| Formula | Space group | Method | Calculated minimum direct band gap [eV] | Calculated band gap in the presence of spin-orbit coupling [eV] | Calculated lowest direct bandgap including spin-orbit interaction [eV] |
|---|---|---|---|---|---|
| Pb2HfTiO6 | I4mm | HSE06 | 3.87 | 3.13 | 3.57 |